According to LDA, ordered Si₀.₂₅Ge₀.₇₅C (P-43m, cubic) has an energy of mixing from SiC and GeC in the F-43m structure of 4.245 meV/atom.